Simulation summary

With DD-PBE0 on HSE06 geometries, we obtain for Sn on Zr's site in monoclinic ZrO2 (P21/c) (charge -1, spin 1/2, about C1 symmetry, nucleus: Zr with 7 O at 2.07 to 2.27 Å, 3.52 Å from the atom with the most spin) (remark: this charge is never the stable one; the isotropic part is numerically unsure by about 3 MHz; the isotropic part lacks core polarization) an isotropic component of the ⁹¹Zr hyperfine tensor of 4.34 MHz.